Calculated properties

Calculations on Ba2CdB6O12 in R-3 with r2SCAN yield a phonon cutoff frequency of 1537 1/cm, a phonon band center of 569 1/cm, an equivalent Debye temperature for the first phonon frequency moment of 1092 K, a widest gap in the phonon density of states of 183 1/cm, a zero-point energy correction of 105.8 meV atom⁻¹ and a c_v at 298 K of 0.490 J g⁻¹ K⁻¹.
Calculations on electron carriers in Ag2CdSnSe2S2 in Fmm2 with r2SCAN+SOC (remark: The undoped crystal's own electrons and holes change the coefficient by 10 μV/K or more up to 10¹⁸ per cm³ at 600 K and up to 10¹⁹ at 900 K, and the second set's often at heavier doping and lower temperature too. Those values hang on the gap, and on giving electrons and holes the same relaxation time. r2SCAN usually makes a gap too narrow. HSE06 gives these bands a gap of 0.91 eV) yield a (S²σ/τ)_max at T = 300 K of 1.1 ×10¹⁰ W/(m K² s), a (S²σ/τ)_max at T = 600 K of 3.1 ×10¹⁰ W/(m K² s) and a (S²σ/τ)_max at T = 900 K of 5.8 ×10¹⁰ W/(m K² s).